DFT results

GaTlS₂ (space group I4/mcm); r²SCAN+rVV10; density: 6.02 g/cm³; energy above competing phases: 31 meV/atom; cohesive energy: 3.62 eV/atom [observed: GaTlS2 (C2/c): density 5.72 g/cm³ (single crystal, 293 K)]
tetragonal BiOCl (space group P4/nmm); r²SCAN+rVV10; density: 7.76 g/cm³; energy above competing phases: -121 meV/atom; cohesive energy: 3.74 eV/atom [observed: density 7.72 g/cm³ (288 K)]